Simulation summary

Formula, Symmetry, Case, Theory, Result
Cd2SnO4, R-3, -, HSE06, computed smallest direct gap 1.96 eV; computed Eg^SOC 1.96 eV
Zn3Te2Se, Cc, (010) surface plane, r2SCAN+rVV10, specific surface energy 0.46 J m-2